Crystal, System, Functional, Change in NH height from 0 to 4.62 fs [angstrom], Change in NH height from 0 to 10.03 fs [angstrom], Change in NH height from 0 to 16.78 fs [angstrom], Change in NH height from 0 to 24.39 fs [angstrom], Change in NH height from 0 to 35.98 fs [angstrom], Change in NH height from 0 to 52.7 fs [angstrom]
β-Si3N4(0001) with 6.0 Si-H and 6.0 NH per nm², "recoil ejection of NH from the surface, single trajectory, recoil energy 11.21 eV, whole NH group kicked along the outward surface normal, 2 N–Si bonds to the surface, group's N atom 1.22 Å below the topmost atom, 1.50 nm² cell, 0 K", r²SCAN molecular dynamics, 0.54, 1.06, 1.57, 2.00, 2.51, 3.02